Simulation summary

## SrGe2O5 (No. 55)
DD-RSH-CAM with spin-orbit coupling results
computed DD-RSH-CAM E_g(min. direct) − E_g(fundamental): 0.07 eV

## Rb2AgLuF6 (No. 87)
DD-RSH-CAM with spin-orbit coupling results
computed DD-RSH-CAM E_g(min. direct) − E_g(fundamental): 0.22 eV

## thallium hexafluoroarsenate (No. 148)
DD-RSH-CAM with spin-orbit coupling results
computed DD-RSH-CAM E_g(min. direct) − E_g(fundamental): 0.17 eV

## In2GeTe6 (C2/c)
DD-RSH-CAM with spin-orbit coupling results
computed DD-RSH-CAM E_g(min. direct) − E_g(fundamental): 0.06 eV

## sillimanite (Al2SiO5)
DD-RSH-CAM results
computed DD-RSH-CAM E_g(min. direct) − E_g(fundamental): 0.13 eV

## BaCaO2 (No. 62)
DD-RSH-CAM with spin-orbit coupling results
computed DD-RSH-CAM E_g(min. direct) − E_g(fundamental): 0.00 eV

## As4Se5 (No. 4)
DD-RSH-CAM with spin-orbit coupling results
computed DD-RSH-CAM E_g(min. direct) − E_g(fundamental): 0.00 eV

## CuInAl4S8 (R3m)
DD-RSH-CAM with spin-orbit coupling results
computed DD-RSH-CAM E_g(min. direct) − E_g(fundamental): 0.00 eV

## aluminum tantalate (No. 12)
DD-RSH-CAM with spin-orbit coupling results
computed DD-RSH-CAM E_g(min. direct) − E_g(fundamental): 0.33 eV

## BaSc2F8 (No. 12)
DD-RSH-CAM with spin-orbit coupling results
computed DD-RSH-CAM E_g(min. direct) − E_g(fundamental): 0.05 eV

## MgCdTeS (No. 160)
DD-RSH-CAM with spin-orbit coupling results
computed DD-RSH-CAM E_g(min. direct) − E_g(fundamental): 0.00 eV

## CaNb2O6 (Pbcn)
DD-RSH-CAM with spin-orbit coupling results
computed DD-RSH-CAM E_g(min. direct) − E_g(fundamental): 0.06 eV

## PbHfS3 (No. 62)
DD-RSH-CAM with spin-orbit coupling results
computed DD-RSH-CAM E_g(min. direct) − E_g(fundamental): 0.19 eV

## RbSm(CO3)2 (No. 15)
DD-RSH-CAM results
remark: 4f levels left out
computed DD-RSH-CAM E_g(min. direct) − E_g(fundamental): 0.00 eV

## silicon
DD-RSH-CAM results
computed DD-RSH-CAM E_g(min. direct) − E_g(fundamental): 2.17 eV

## LaSnSbO6 (No. 149)
DD-RSH-CAM with spin-orbit coupling results
computed DD-RSH-CAM E_g(min. direct) − E_g(fundamental): 0.09 eV